Crystal; System; Theory; Remark; Result
Si(100)-(2×1):Cl with one Cl on each dimer atom; "etch step (*Si)2GeCl2 + Cl2(g) → (*Si)GeCl3 + *SiCl (Cl2 breaking the Ge-Si back bond; once the site has reacted with 1 Cl2; Ge in place of the reacting Si atom), 1.18 nm² cell"; RPBE//r2SCAN+rVV10; "r2SCAN+rVV10 missed its lab check on barriers; a lower path may exist; includes the strain of a crowded layer"; "forward activation barrier starting from the adsorbed reactant 1.20 eV; transition-state energy relative to the separated reactants 1.29 eV; transition-state energy relative to the final state, ETS − EFS 2.42 eV; Ea,overall (largest rise from any state to a later one) 1.29 eV"
Si0.5Ge0.5(100)-(2×1) with one H per dimer atom; etch step H2O2(g) → H2O (near the surface, with no covalent bond to it) + O (on its neighbour Si and the site's own Ge), with the surface's Si-Ge (the named bond) parted (the first reaction of H2O2 near the Ge-Si dimer bond of (*Ge)2(*SiH)GeH), 1.22 nm² cell; RPBE//r2SCAN+rVV10; "r2SCAN+rVV10 missed its lab check on barriers; another bond may react more easily; one random arrangement of the alloy"; "forward activation barrier starting from the adsorbed reactant 0.69 eV; transition-state energy relative to the separated reactants 0.78 eV; transition-state energy relative to the final state, ETS − EFS 4.72 eV; Ea,overall (largest rise from any state to a later one) 0.78 eV"
methyl-functionalized amorphous SiO2 (model of SiOCH) with 2.8 Si-CH3/nm² and 1.4 OH/nm²; reaction O-H* + SiCl4 → O-SiCl3* + HCl, 1.45 nm² cell; ωB97M-V//r2SCAN+rVV10; "r2SCAN+rVV10 missed its lab check on barriers; one patch of a glass that a learned potential made; the slab may have a lower form"; "ETS − EIS, with the adsorbed state as initial state (IS) 1.09 eV; transition-state energy relative to the separated reactants 0.59 eV"
non-crystalline HfO2 with 6.7 F atoms per square nanometre; etch step *HfF4 + HCl(g) → *HfF4-Cl + H (on 1 O) (HCl splitting its H-Cl bond), at a site where one Hf atom starts bonded to O at 1.96, O at 2.03, O at 2.03, F at 2.16, F at 2.18, F at 2.25, F at 2.43 Å, 1.19 nm² cell; RPBE//r2SCAN+rVV10; "not checked against measurements; a barrierless path may exist; a higher saddle may lie on the way; one patch of a glass that a learned potential made; one site of one small amorphous model; the saddle covers only a later part of the step; the saddle may be that of another motion; the surface is metastable, as it has a lower form"; "transition-state energy relative to the initial state of the path 0.15 eV; transition-state energy relative to the separated reactants -0.01 eV"
β-Si3N4(0001) terminated with 6.0 NH2 and 6.0 NH groups per nm²; reaction N-H* + SiH(NMe2)3 → N-SiH(NMe2)2* + HNMe2 (first ligand exchange), 1.50 nm² cell; RPBE//r2SCAN+rVV10; r2SCAN+rVV10 missed its lab check on barriers; "surface reaction barrier from the adsorbed reactant, E_act 2.13 eV; transition-state energy relative to the separated reactants 2.44 eV; barrier for the back reaction of the adsorbed products 2.08 eV; max(Ej − Ei) over all states i and later states j of the reaction path, including the desorbed state 2.44 eV"
bare Mo(110) slab; "reaction MoOF4 → MoOF3* + F* at a full inhibitor layer of aniline (bound by aniline → C6H6N* + ½ H2; 2.6 per nm²), 1.54 nm² cell"; rev-vdW-DF2//r2SCAN+rVV10; "not checked against measurements; its electronic state is in doubt; the adsorbed precursor is ionized, so this holds only at about one per cell; the inhibitors move aside, over an unknown barrier; the top may be a constrained point on the way into the layer"; ETS − EIS, with the adsorbed state as initial state (IS) 1.33 eV
Ge(110) with a monolayer of H (one on each outermost Ge atom); etch step (*Ge)(*GeH)2GeH + HF(g) + NH3(g) → (*Ge)(*GeH)2GeF + H2(g) + NH3(g) (HF replacing H, with NH3 as the proton's relay), 1.36 nm² cell; rev-vdW-DF2//r2SCAN+rVV10; r2SCAN+rVV10 missed its lab check on barriers; "E(TS) − E(adsorbed reactants) 1.30 eV; transition-state energy relative to the separated reactants 0.41 eV; transition-state energy relative to the adsorbed products 1.19 eV"